MoOF3 (Cm)
functional: r²SCAN+U+rVV10
cell volume per atom: 12.4 A^3/atom

Ba2HfTaO6 (Fm-3m, no. 225)
functional: r²SCAN+rVV10
elastic shear modulus: 101 GPa
Young's modulus (Y): 257 GPa

InSiTe3 (R-3, no. 148)
functional: HSE06+D3
magnetic moment per atom: 0.00 μB/atom

LaNiRuP2 (I-4m2, no. 119)
functional: r2SCAN meta-GGA
remark: the magnetic order is undecided
largest atomic magnetic moment: 0.27 μB
volume magnetization μ_0M: 0.08 T
Fermi-level spin polarization magnitude: 48 %
energy by which FM order is favored over the best competing order: 3 meV per magnetic atom

InTeBr (P3m1)
functional: r²SCAN+rVV10
elastic shear modulus: 9 GPa
Young's modulus (Y): 24 GPa

Bi3ScO7 (C2221, no. 20)
functional: r²SCAN, with independent particles
film extinction coefficient at 365 nm: 0.29
index of refraction of the film at 365 nm: 2.36

CoCr(BO3)2 (P2/c)
functional: r²SCAN+U
ΔE_f: -2.21 eV per atom

CdGeS (Imm2, no. 44)
functional: HSE06 hybrid DFT
theoretical min. direct gap: 0.77 eV